First-principles data

* Zr2ReCN (space group P4/nmm): DFT (r2SCAN) crystallographic density Dx 10.09 g/cm³, atomisation energy per atom 7.50 eV/atom, DOS(EF) 0.196 per eV per atom
* FeCo3B4 (space group Pmn21): DFT (r2SCAN) crystallographic density Dx 7.43 g/cm³, formation energy with respect to competing phases 36 meV/atom, atomisation energy per atom 5.70 eV/atom, DOS(EF) 0.32 per eV per atom
* Pt2TlBi3 (space group P-3m1): r2SCAN+rVV10 crystallographic density Dx 13.01 g/cm³, formation energy with respect to competing phases 66 meV/atom, atomisation energy per atom 3.88 eV/atom, DOS(EF) 0.512 per eV per atom
* CaLaAl4Si4 (space group P-3m1): DFT (r2SCAN) crystallographic density Dx 3.11 g/cm³, formation energy with respect to competing phases -4 meV/atom, atomisation energy per atom 4.32 eV/atom, DOS(EF) 0.20 per eV per atom
* Mg4B6O13 (space group I-43m): DFT (r2SCAN) crystallographic density Dx 2.94 g/cm³, formation energy with respect to competing phases 19 meV/atom, atomisation energy per atom 6.29 eV/atom
* Sc2Ti5Ge2N10 (space group P2/m): r2SCAN+rVV10 crystallographic density Dx 5.16 g/cm³, formation energy with respect to competing phases 30 meV/atom, atomisation energy per atom 6.27 eV/atom, DOS(EF) 0.25 per eV per atom
* Ca2Y6SbSe7 (space group P63/mmc): DFT (r2SCAN) crystallographic density Dx 5.31 g/cm³, formation energy with respect to competing phases 23 meV/atom, atomisation energy per atom 5.06 eV/atom, DOS(EF) 0.33 per eV per atom
* Ca2SnSiO4Br2 (space group P-1): r2SCAN+rVV10 crystallographic density Dx 3.75 g/cm³, formation energy with respect to competing phases 25 meV/atom, atomisation energy per atom 5.33 eV/atom
* CsRbZn2MnTe4 (space group Ima2): r2SCAN+rVV10 crystallographic density Dx 5.02 g/cm³, formation energy with respect to competing phases 18 meV/atom, atomisation energy per atom 2.90 eV/atom
* NbTcN (space group P4/mmm): DFT (r2SCAN) crystallographic density Dx 9.38 g/cm³, atomisation energy per atom 6.55 eV/atom, DOS(EF) 0.614 per eV per atom
* Mg2W3O8 (space group P6_3mc): DFT (r2SCAN) crystallographic density Dx 8.42 g/cm³, formation energy with respect to competing phases 25 meV/atom, atomisation energy per atom 6.28 eV/atom
* Mn2HF3 (space group P2_1/c): DFT (r2SCAN) crystallographic density Dx 3.75 g/cm³, formation energy with respect to competing phases 54 meV/atom, atomisation energy per atom 4.03 eV/atom